r2SCAN gives a (001)-oriented Ca3 In1 N3 surface (Cmcm) (terminated by Ca3 In1 N3 over Ca3 In1 N3) a surface formation energy of 0.68 J/m².

r2SCAN+rVV10 gives a (010)-oriented Cl1 In1 Te1 surface (P2$_1$/c) (terminated by Cl over In) a surface formation energy of 0.35 J/m².

r2SCAN gives the (101) surface of FeNiRh4Al2 (P4/mmm) (ending in half a plane of FeNi over 2 Rh) a surface formation energy of 2.55 J/m².

r2SCAN gives a (111)-oriented B2 MnZn surface (terminated by half a layer of Zn over Mn) a surface formation energy of 1.69 J/m².

r2SCAN gives a (101)-oriented Pt1 Sm1 Sn1 surface (Pnma) (terminated by Sm$_2$Pt over Sn) a surface formation energy of 1.09 J/m².

r2SCAN gives a (010)-oriented Mg1 O3 Zn2 surface (Cc) (terminated by MgZnO$_2$ over Zn$_2$O$_2$) a surface formation energy of 1.33 J/m².

r2SCAN predicts that a (100)-oriented Ge1 Ni1 Zr1 surface (Pnma) (terminated by half a layer of Zr over half a layer of Zr and Ni) has a surface formation energy of 2.28 J/m².

r2SCAN predicts that a (10$\bar{1}$)-oriented Ge2 S1 Te1 surface (P2$_1$/m) (terminated by Te over Ge) has a surface formation energy of 0.20 J/m².

r2SCAN gives a (001)-oriented Ca1 O8 P2 Zn2 surface (P$\bar{1}$) (terminated by O over Zn) a surface formation energy of 0.50 J/m².

r2SCAN gives a (10$\bar{1}$1)-oriented Ge3 Sb3 Y10 surface (P$\bar{6}$2m) (terminated by half a layer of YGe over Y) a surface formation energy of 1.17 J/m².

r2SCAN predicts that the (130) surface of Ti3GaN (Cmcm) (ending in Ga over 3 Ti) has a surface formation energy of 1.99 J/m².

r2SCAN+rVV10 predicts that a (111)-oriented Br6 Rb2 Sb1 surface (Fm$\bar{3}$m) (terminated by RbBr$_3$ over Sb) has a surface formation energy of 0.15 J/m².